crystal & symmetry & method & static index of refraction (electronic only) & ion-clamped dielectric constant & index of refraction at 589 nm & birefringence Δn at long wavelengths & optical anisotropy Δn (589 nm) & V$_d$ \\
\hline
KCu$_2$F$_5$ & No. 15 & r2SCAN shifted to the HSE06 gap & 1.52 & 2.31 & 1.54 & 0.096 & 0.107 & 38 \\